Computed values

rev-vdW-DF2 predicts that the band of the symmetric C-H stretch of CH3 bonded to Si (one mode per cell) at the reacting site before the step SiH2CH3* → SiH* + CH4(g) (at two bonded surface atoms (Si-SiH2CH3 and Si-H)) on H-terminated Si(110) (apart from the reaction site) (cell area 1.3 nm²) (remark: not checked against measurements) has an absolute IR intensity A per cell (E-field perpendicular to the surface) of 2.3 km/mol.

rev-vdW-DF2 predicts that the band of the skeletal bend at Hf bonded to three N and two O (mixed with the skeletal bend at N bonded to two C and Hf; torsion of CH3 bonded to N; one mode per cell) at the reacting site after the step O-H* + Hf(NEtMe)4 → O-Hf(NEtMe)3* + HNEtMe on α-cristobalite SiO2(101) surface with 4.9 single silanol groups per nm² (cell area 1.6 nm²) (remark: not checked against measurements; the product may have lower forms; less sure, as it couples to atoms that were held) has an absolute IR intensity A per cell (E-field perpendicular to the surface) of 4.4 km/mol.